Crystal & System & Theory & Remark & Difference in gas-referenced transition-state energy between the covered and clean surfaces (covered − clean) [eV] \\
\hline
HCOOH* → CHOH* + O* on Ir(111) with 2.5 Me-amd per nm² & 1.61 nm² cell, Me-amd: N,N'-dimethylacetamidinate & r2SCAN+rVV10//rev-vdW-DF2 & the same calculation in rev-vdW-DF2 missed its lab check on clean surfaces' barriers; it binds differently on the clean surface; the clean surface's cell may differ in width & -0.06 \\
CH$_{3}$CH(CH$_{3}$)OH(a) → CH$_{3}$CH(CH$_{2}$)OH(a) + H(a) on the Mo(110) surface with a preadsorbed bromine density of 5.3 atoms/nm² & 1.12 nm² cell & rev-vdW-DF2 & this method missed its lab check on clean surfaces' barriers & 0.46 \\
the reaction MoH2Cp2* → MoHCp2* + H* on Si-terminated tetragonal MoSi2(112) precovered with 6.1 Cl per nm² & 1.65 nm² cell & r2SCAN+rVV10//rev-vdW-DF2 & the same calculation in rev-vdW-DF2 missed its lab check on clean surfaces' barriers; the surface itself rearranges; the layer rearranges into a higher form than its reference, and a lower one may exist; the search may have missed a lower arrangement of the layer; may include a further rebuilding of the surface; getting through the layer probably has a higher barrier; it binds differently on the clean surface & 0.44 \\
the reaction Ni(dmap)2* → Ni(CH3N(CH3)CHCH(CH3)O)(dmap)* + H* on Ni/Si-terminated NiSi(111) precovered with 2.6 Si per nm² & 1.54 nm² cell, dmap: 1-dimethylamino-2-propoxide & RPBE//rev-vdW-DF2 & the clean surface was searched harder than the layer; it binds differently on the clean surface & 2.27 \\
reaction Cu(P(CH3)3)(acac)* + H* → Cu(P(CH3)3)* + Hacac* on Al-terminated θ-CuAl2(001) precovered with 16.4 H per nm² & 1.83 nm² cell, Hacac: acetylacetone (enol), acac: acetylacetonate & optB88-vdW//rev-vdW-DF2 & the same calculation in rev-vdW-DF2 missed its lab check on clean surfaces' barriers; the barrier may be far too high, as the path may not begin at the reactant's lowest pose; the surface itself rearranges; the layer rearranges into a higher form than its reference, and a lower one may exist; may include a further rebuilding of the surface; the clean surface was searched harder than the layer; only an estimate, as no saddle converged; the clean surface's cell may differ in width; the clean surface's value is doubtful & 2.18 \\
reaction Ru(dmbd)(CO)3* → Ru(CH3C(CH)C(CH2)CH3)(CO)3* + H* on Ru(10-15) precovered with 1.2 dmbd per nm² & 1.69 nm² cell, dmbd: 2,3-dimethylbutadiene & r2SCAN+rVV10//rev-vdW-DF2 & the same calculation in rev-vdW-DF2 missed its lab check on clean surfaces' barriers; the clean surface was searched harder than the layer; it binds differently on the clean surface & 0.65 \\
splitting of surface-bound SiH$_{2}$Cl$_{2}$ into adsorbed SiH$_{2}$Cl and one chlorine adatom on the silicon-terminated (110) face of Mo$_{3}$Si precovered with 7.4 bromine atoms per square nanometer & 1.35 nm² cell & RPBE//rev-vdW-DF2 & it binds differently on the clean surface & 3.98 \\
splitting of surface-bound Si$_{2}$H$_{6}$ into adsorbed SiH$_{3}$SiH$_{2}$ and one hydrogen adatom on the silicon-terminated (10-12) face of NbSi$_{2}$ precovered with 6.5 bromine atoms per square nanometer & 1.53 nm² cell & rev-vdW-DF2 & this method missed its lab check on clean surfaces' barriers; the saddle has no imaginary mode on a rigid slab; the surface itself rearranges; DFT didn't follow the whole path; it binds differently on the clean surface & 1.21 \\